## Cu2 Hg1 S2 Sn1 Te2 (space group Fmm2)
r2SCAN+rVV10 results
ρλ along the worst axis: 627 ×10⁻¹⁶ Ω m²

## Al5 Mn4 Ni1 (space group P4/mmm)
DFT (r2SCAN) results
ρλ along the worst axis: 21.4 ×10⁻¹⁶ Ω m²

## C1 Hf1 Sn1 Ti1 (space group P63mc)
DFT (r2SCAN) results
ρλ along the worst axis: 28.0 ×10⁻¹⁶ Ω m²

## In2 Rh2 Y1 (space group P21/m)
DFT (r2SCAN) results
ρλ along the worst axis: 28.7 ×10⁻¹⁶ Ω m²

## Al1 B1 Ca2 Pt6 (space group R-3m)
DFT (r2SCAN) results
ρλ along the worst axis: 17.6 ×10⁻¹⁶ Ω m²

## Bi5 Na1 Ti3 (space group P6/mmm)
r2SCAN+rVV10 results
ρλ along the worst axis: 134 ×10⁻¹⁶ Ω m²

## Nb4 Si3 W1 (space group I4/mcm)
DFT (r2SCAN) results
ρλ along the worst axis: 21.0 ×10⁻¹⁶ Ω m²

## Ag1 In1 Mg1 (space group P-62m)
DFT (r2SCAN) results
ρλ along the worst axis: 15.7 ×10⁻¹⁶ Ω m²

## La3 Ni2 Si4 (space group C2/m)
DFT (r2SCAN) results
ρλ along the worst axis: 43.6 ×10⁻¹⁶ Ω m²

## In1 Pt1 (space group P63/mmc)
DFT (r2SCAN) results
ρλ along the worst axis: 20.6 ×10⁻¹⁶ Ω m²

## Ca2Pd3Sn2 (space group C2/m)
DFT (r2SCAN) results
ρλ along the worst axis: 36.6 ×10⁻¹⁶ Ω m²

## Ce4Pa3UN8 (space group R-3m)
DFT (r2SCAN) results
ρλ along the worst axis: 23.9 ×10⁻¹⁶ Ω m²
charge-current spin polarization Pj: -20 %

## Ti6NS2 (space group C2/m)
DFT (r2SCAN) results
ρλ along the worst axis: 23.9 ×10⁻¹⁶ Ω m²

## In1 Mg6 Sn1 (space group P4/mmm)
DFT (r2SCAN) results
ρλ along the worst axis: 12.2 ×10⁻¹⁶ Ω m²

## ordered SrGa0.5Al3.5 (space group P-4m2)
DFT (r2SCAN) results
ρλ along the worst axis: 77.6 ×10⁻¹⁶ Ω m²

## Pd12Zn3In (space group P4/mmm)
DFT (r2SCAN) results
ρλ along the worst axis: 12.2 ×10⁻¹⁶ Ω m²